{"compound": "amorphous Ga-Zn oxide (Ga:Zn = 5:1)", "system": "Ga atom (neighbours O at 1.84, 1.86, 1.86 and 1.97 Å; nearest metal Ga at 2.85 Å; 4.83 Å from the defect) at an O vacancy (charge +1; the missing O was bonded to 3 Ga; nearest metals Ga at 1.8 Å, Ga at 2.1 Å, Ga at 2.6 Å, Ga at 3.1 Å and Ga at 3.1 Å)", "method": "HSE06 on r2SCAN geometries", "remark": "not checked against measurements; a learned potential made the glass; this method's Ga and In couplings were 30 to 70% too small in two measured radicals; the isotropic part lacks core polarization; this form is never the stable one in HSE06", "isotropic ⁶⁹Ga hyperfine coupling [MHz]": 17.4, "principal ⁶⁹Ga hyperfine value (smallest in size) [MHz]": 15.6, "principal ⁶⁹Ga hyperfine value (middle in size) [MHz]": 16.1, "principal ⁶⁹Ga hyperfine value (largest in size) [MHz]": 20.5}
{"compound": "0.25 ML O(fcc)/Ir(111)-(2×2)", "system": "N atom (bonded to H and 2 Si; donating an H bond to O) of intact adsorbed SiMe3(NHSiMe3), adsorption density 0.98 nm⁻²", "method": "PBEsol ΔSCF on r2SCAN+rVV10 geometries", "remark": "not checked against measurements", "core-level N 1s binding-energy shift (relative to N bonded to H and 2 Si in gaseous SiMe3(NHSiMe3), after adding the adsorbate-free surface's work function) [eV]": -0.56}